Calculated properties

Ca-doped monoclinic Hf0.25Zr0.75O2 (P21/c) with Ca on 6.25% of cation sites and charge-compensating vacancies on 3.12% of O sites (0 GPa, Zr23Hf7Ca2O62 quasirandom supercell, single configuration) was studied in HSE, where its mean strain-clamped static permittivity, electronic plus ionic equals 18.5, its ε_min^S (static, smallest principal value) equals 15.8, its intermediate principal component of the static permittivity tensor (clamped) equals 19.4 and its highest principal static relative permittivity at constant strain equals 20.3. The B–Al complex (B_Si–Al_Si) in silicon (N↑ − N↓ equivalent to 0 μB at q = 0 and 1 μB at q = -1) was studied in HISS (remark: this method missed its lab check), where its transition level ε(0/−) measured from the VBM equals 0.23 eV and its transition level ε(0/−) measured down from the CBM equals 1.19 eV. Ge-substituted AlP (F-43m, 1.56% Ge occupancy on the P site, 3.8×10²⁰ cm⁻³) (neutral dopant in a 3m configuration, repeated periodically, cell clamped at the dopant-free r2SCAN lattice, SO coupling ignored) was studied in LAK on r²SCAN geometries (remark: not checked against measurements; another form is close in energy, and other methods may prefer it; the valence band edge is ill-defined), where its computed mean height above the valence band edge of the majority-spin impurity band in the forbidden gap equals 0.11 eV, its computed energy of the in-gap impurity band bottom in the majority-spin channel with respect to the valence band edge equals -0.01 eV, its computed top of the majority-spin in-gap impurity band relative to the VBM equals 0.23 eV, its fractional occupation of the majority-spin impurity band in the band gap equals 100 %, its degree of localisation on Ge of the majority-spin impurity band in the gap equals 24 % and its contribution from the neighbours of Ge to the impurity band in the band gap (majority spin) equals 12 %. Within RPBE//rev-vdW-DF2, the reaction Ti(CH3)Cl3(g) + 2 SiH3Cl(g) → TiSi2(s) + CH4(g) + 5 HCl(g) (remark: this method missed its lab check, putting depositions too far uphill) is found to have a reaction energy from total electronic energies of 2.62 eV, a thermodynamic driving force as ΔG of reaction at 200 °C, each gas at 1 bar of 1.12 eV, a thermodynamic driving force as ΔG of reaction at 300 °C, each gas at 1 bar of 0.80 eV and a thermodynamic driving force as ΔG of reaction at 400 °C, each gas at 1 bar of 0.49 eV. Within optB88-vdW//rev-vdW-DF2, CH2CHCH* → CH2CCH* + H* on Rh(100) (remark: the same calculation in rev-vdW-DF2 missed its lab check) is found to have an activation energy from the adsorbed reactant of 0.29 eV. Within r²SCAN, Ru incorporated on the Rh sublattice in rhodium aluminide (space group Pm-3m, No. 221) (remark: not checked against measurements) is found to have a dissolution energy of Ru with elemental bulk Ru and Rh as reference states of 0.30 eV. Within r²SCAN+rVV10//rev-vdW-DF2, the reaction Ru(CH3CH)Cp(CO)2* → RuCp(CO)2* + CH3CH* on Ru(10-11) (remark: the same calculation in rev-vdW-DF2 missed its lab check; an adsorbate's ring lies on the surface, and has nearly left its metal; a lower path, on which other bonds change too, may exist) is found to have an activation energy from the adsorbed reactant of 0.23 eV. Within CCSD(T)//ωB97X-D3(BJ), gaseous CF3CHFCF3 (name: 1,1,1,2,3,3,3-heptafluoropropane) (remark: not checked against measurements) is found to have an adiabatic EA (large bond elongation in the anion) of 0.01 eV and an anion vertical detachment energy (anion greatly stretched) of 2.99 eV.